Computed values

GGA-PBEsol predicts that a single W adatom on the W_0.75Ag_0.25 surface alloy on W(110) (alloyed in the top layer only) (remark: not checked against measurements; the added element's arrangement is assumed) has an exchange diffusion barrier with a surface atom of 1.951 eV. RPBE predicts that a single W adatom on two layers of pseudomorphic Ag on Mo(110) (remark: not checked against measurements; a lower site may have been missed; the adatom is metastable, as it's lower once it enters or rearranges the surface; it may sink or react before it hops; the added element's arrangement is assumed) has an exchange diffusion barrier with a surface atom of 0.294 eV. RPBE gives a silicon adatom on zirconium (0001) (remark: the same calculation in r2SCAN+rVV10 missed its lab check on barriers; probably depends on the cell's size; the program warned about an electronic state; the slab's magnetism may be an artefact) an exchange diffusion barrier with a surface atom of 0.697 eV.